Simulation summary

CuIrW2 (Fmmm) was studied in HSE06, where its calculated band gap equals 0.00 eV.